Simulation summary

Q: What does r2SCAN+rVV10 give for RbAgYCl6 [C2]?
A: The Bader volume averaged over Rb sites is 28.9 Å^3, the Bader volume averaged over Ag sites is 17.0 Å^3, the Bader volume averaged over Y sites is 14.0 Å^3 and the Bader volume averaged over Cl sites is 34.3 Å^3.